{"compound": "alpha-Al2O3", "space_group": "R-3c", "system": "Tc on Al's site, charge 0, spin 1, about C1 symmetry, nucleus: O with 3 Al at 1.84 to 2.01 Å and 1 Tc at 2.05 Å, 2.05 Å from the atom with the most spin", "method": "r2SCAN on HSE06 geometries", "¹⁷O quadrupolar coupling constant CQ [MHz]": 2.45, "integrated spin magnetization in the atom's Voronoi volume [electrons]": 0.035}
{"compound": "HfZrO4 (hafnium zirconate)", "space_group": "Pc, no. 7", "system": "W-Al pair (W_Hf–Al_Zr), polar orthorhombic phase, Hf and Zr in alternate (001) planes, charge -2, spin 3/2, about C1 symmetry, nucleus: O with 1 Hf at 2.10 Å, 1 W at 2.10 Å and 1 Zr at 2.11 Å, 2.1 Å from the atom with the most spin", "method": "PBEsol on HSE06 geometries", "remark": "the sign means little, as η is near 1", "¹⁷O quadrupolar coupling constant CQ [MHz]": -2.06}